According to PBEsol, a neutral B-on-Li antisite in LiB2C4 [Amm2] (28-atom cell) has a density of states within about 0.4 eV of the Fermi energy of 0.117 states/eV per atom.
According to PBE, a Ta3CN2(010) slab [Amm2] (d_slab = 13.8 Å) has a density of states within about 0.2 eV of the Fermi energy of 0.369 states/eV per atom.
According to PBEsol, Nb2Zr3HfC3N3 [Pm] has a mean nearest-neighbour (NN) distance of hafnium for a coordination number of 6 of 2.272 Å and a mean nearest-neighbour (NN) distance of zirconium for a coordination number of 6 of 2.279 Å.
At the PBEsol level, SnGeSe4 [I-4] shows an enthalpy of formation of -0.25 eV/atom.
According to r2SCAN, a copper-on-palladium substitution (Cu_Pd) in pyrite-type PdAs2 (site fraction 1/8) has a lattice parameter a of 6.021 Å, an average bond length at the dopant site (6 nearest neighbors) of 2.488 Å and a change in cell volume per atom of -0.364 %.
According to revPBE, hcp Cu [P63/mmc] has a computed electronic band gap of 0.00 eV. Measurements on Cu (Fm-3m) find a band gap of 0 eV (a metal, no gap).
According to PBEsol, a (110) surface slab of InAs (ca. 9 Å thick, outermost arsenic exchanged for phosphorus) has a computed electronic band gap of 0.89 eV.
At the PET-OMAD-S (machine-learned potential) level, an AlAg2Mg(110) slab [Fm-3m] (d_slab = 9.2 Å) shows an E_surf of 0.87 J m⁻².
At the PBEsol level, Sn substituting for P (5-fold site) in AgP2 [P21/c] (1 in 16) shows a lattice parameter a of 6.345 Å, a unit-cell parameter b of 5.048 Å, a c lattice constant of 7.758 Å, an average bond length at the dopant site (5 nearest neighbors) of 2.658 Å and a change in cell volume per atom of 2.731 %.
According to PBEsol, the (010) surface of In2SbBi [P21/m] (4.8 Å film) has an average nearest-neighbor distance of 3.103 Å, a film thickness measured between the outermost atomic centers of 2.881 Å and a minimum distance between any two atoms of 3.006 Å.
According to r2SCAN, a neutral platinum-on-yttrium antisite (Pt_Y) in Pt2YSi2 [P4/nmm] (pure-element reservoirs, 30-atom supercell) has a defect formation enthalpy ΔH_f of 4.06 eV.
According to HSE06+D3(BJ), a neutral sulfur-on-aluminum antisite (S_Al) in AlGaS3 [P-1] (30 atoms per supercell) has a computed E_gap (HOMO-LUMO) of 1.081 eV, a cell spin magnetic moment of 1 Bohr magnetons and a maximum local spin moment of 0.283 Bohr magnetons.